Computed values

compound	space group	system	functional	Δz of surface B (positive away from the slab center) [Å]
YCo4B4	P42/nmc	(100) surface, ending in B over half a plane of Co and YCo2B2	r²SCAN	-0.39